crystal; space group; functional; net magnetic moment [μB per atom]
Ag1 I1 Mn1 O6; P312; r²SCAN+U; 0.3
Ge2 H1; R-3m; HSE06+D3; 0.0
Cs1 O7 P2 Y1; P21/c; r²SCAN; 0.0
As1 Ba1 Na4 P1; R3m; r²SCAN+rVV10; 0.0